{"formula": "bare CoSi2(111), ending in a Si-Co-Si trilayer", "case": "surface Co atom (bonded to 7 Si, and to I of the adsorbate; 0.5 Å below the adsorbate-free surface's top heavy atom; one of 3 alike) beside intact adsorbed SiI4, coverage 0.91 per nm²", "xc": "r2SCAN+rVV10", "remark": "at best metastable, as a reacted form is lower", "shortest Co-Si bond distance [Å]": 2.25, "length of the longest cobalt–silicon bond [Å]": 2.36, "Co–I(ads) bond length [Å]": 2.78}